Simulation summary

When MgSnO2 (P4mm) is calculated with rev-vdW-DF2, the harmonic mean of the directional hole effective masses is 1.719 mₑ.
We ran LDA on monoclinic Na6SiWO8 (P2, no. 3) (biaxially strained by +1% in the (100) plane, cell otherwise fixed) (remark: doubtful) and found that its harmonic mean of the directional hole effective masses is 2.927 mₑ.
When rhombohedral Al3InP2Sb2 (R3m, no. 160) is calculated with GGA-PBE, the harmonic mean of the directional hole effective masses is 0.197 mₑ.
When tetragonal WHfO5 (I4mm, no. 107) is calculated with LAK (remark: doubtful), the harmonic mean of the directional hole effective masses is 1.598 mₑ.
We ran GGA-PBEsol on monoclinic Ta3LaO9 (C2/m, no. 12) (uniaxially strained by +2% along [010], zero transverse strain) (remark: doubtful) and found that its harmonic mean of the directional hole effective masses is 1.624 mₑ.
We ran GGA-PBE on tetragonal Ge2ZrHfO6 (P4/mmm, no. 123) (remark: doubtful) and found that its harmonic mean of the directional hole effective masses is 1.657 mₑ.
When rhombohedral HfSrO3 (R3m, no. 160) is calculated with LDA (remark: doubtful), the harmonic mean of the directional hole effective masses is 1.232 mₑ.
We ran PBE+SOC on orthorhombic MgCaAsI (Pmm2, no. 25) (remark: doubtful) and found that its harmonic mean of the directional hole effective masses is 1.996 mₑ.
We ran PBE+D3(BJ) on hexagonal Ga2SeS (P63mc, no. 186) (biaxially strained by -1.5% in the (0001) plane, cell otherwise fixed) and found that its harmonic mean of the directional hole effective masses is 0.337 mₑ, its strain energy is 4.719 meV per atom and its average in-plane stress (σxx + σyy)/2 (tensile > 0) is -2.004 GPa.
When monoclinic TaLuO4 (P2/c, no. 13) (+0.75% [100] uniaxial strain) is calculated with GGA-PBE (remark: doubtful), the harmonic mean of the directional hole effective masses is 2.078 mₑ.
We ran r²SCAN on Pb3HfTi2O9 (Pm) (remark: doubtful) and found that its harmonic mean of the directional hole effective masses is 0.536 mₑ.
When ScGa2AlO6 (R3) (-1.5% biaxial strain in the (0001) plane) is calculated with MS2 (remark: doubtful), the harmonic mean of the directional hole effective masses is 2.017 mₑ.
We ran r²SCAN on tetragonal TiHf3O8 (P-4m2, no. 115) (remark: doubtful) and found that its harmonic mean of the directional hole effective masses is 1.229 mₑ.
We ran LDA on CdZnGe4O10 (Amm2) (-1.6% biaxial strain in the (001) plane) (remark: doubtful) and found that its harmonic mean of the directional hole effective masses is 1.281 mₑ.
When cubic SnS2 (Fd-3m, no. 227) is calculated with GGA-PBEsol, the harmonic mean of the directional hole effective masses is 0.814 mₑ.
When ZnS (P3m1) (+2.4% biaxial strain in the (0001) plane) is calculated with GGA-PBE, the harmonic mean of the directional hole effective masses is 0.395 mₑ, the strain energy is 9.598 meV per atom and the average in-plane stress (σxx + σyy)/2 (tensile > 0) is 3.231 GPa. In the lab, unstrained ZnS (phase not stated) shows a hole mass of 0.58 m_e (300 K, zincblende and wurtzite not distinguished).
We ran GGA-PBE on MgPbS2 (R3m) and found that its harmonic mean of the directional hole effective masses is 0.790 mₑ.
When orthorhombic W3MoS8 (Imm2, no. 44) (-2% isotropic strain within the (010) plane) is calculated with GFN1-xTB (tight binding) (remark: doubtful), the harmonic mean of the directional hole effective masses is 0.821 mₑ.
When Cd2ZnTe3 (Cmc21) (+1% biaxial strain in the (010) plane) is calculated with GGA-PBE, the harmonic mean of the directional hole effective masses is 0.171 mₑ, the strain energy is 1.481 meV per atom and the average in-plane stress (σxx + σyy)/2 (tensile > 0) is 0.598 GPa.
We ran GGA-PBE on laurite (RuS2) and found that its harmonic mean of the directional hole effective masses is 0.953 mₑ.
We ran PW91 on an isolated sheet of MoSe2 (uniaxial strain of +2.4% in the sheet plane, transverse to the shortest primitive vector) and found that its harmonic mean of the directional hole effective masses is 0.659 mₑ.
When ZnCdIn4Se8 (C2) is calculated with GGA-PBE (remark: doubtful), the harmonic mean of the directional hole effective masses is 0.259 mₑ.
We ran LAK on cubic TaPbSbO6 (F-43m, no. 216) (remark: doubtful) and found that its harmonic mean of the directional hole effective masses is 1.624 mₑ.
We ran LDA on tetragonal HfGeO4 (P-4m2, no. 115) (pressurized to 4 GPa) (remark: doubtful) and found that its harmonic mean of the directional hole effective masses is 1.595 mₑ.
We ran vdW-DF-cx on monoclinic GeSi5N8 (Pm, no. 6) (-3.6% isotropic strain within the (001) plane) (remark: doubtful) and found that its harmonic mean of the directional hole effective masses is 1.436 mₑ.
We ran GGA-PBE on clinopyroxene MgGeO3 (pressurized to 1.5 GPa) and found that its harmonic mean of the directional hole effective masses is 2.116 mₑ.
We ran mBJ on rhombohedral Cd5S3Se2 (R3m, no. 160) (pressurized to 2 GPa) and found that its harmonic mean of the directional hole effective masses is 0.494 mₑ.
When tetragonal TiZrPb2O6 (I4/m, no. 87) (-1% isotropic strain within the (110) plane) is calculated with GGA-PBEsol, the harmonic mean of the directional hole effective masses is 0.624 mₑ, the strain energy is 3.170 meV per atom and the average in-plane stress (σxx + σyy)/2 (tensile > 0) is -3.689 GPa.
We ran PBE+D3(BJ) on MgAl2S2Se2 (R-3m) (-1.6% biaxial strain in the (0001) plane) and found that its harmonic mean of the directional hole effective masses is 0.917 mₑ, its strain energy is 4.656 meV per atom and its average in-plane stress (σxx + σyy)/2 (tensile > 0) is -2.119 GPa.
We ran GGA-PBEsol on orthorhombic ZnHgPI (Pmm2, no. 25) (+1% isotropic strain within the (001) plane) and found that its harmonic mean of the directional hole effective masses is 0.387 mₑ, its strain energy is 1.266 meV per atom and its average in-plane stress (σxx + σyy)/2 (tensile > 0) is 0.746 GPa.
When tetragonal Hf4Sr2PbBaO12 (I4/mmm, no. 139) is calculated with GGA-PBEsol (remark: doubtful), the harmonic mean of the directional hole effective masses is 1.273 mₑ.
We ran GLLB-SC on Hf3ZrO8 (P-4m2) (remark: doubtful) and found that its harmonic mean of the directional hole effective masses is 1.777 mₑ.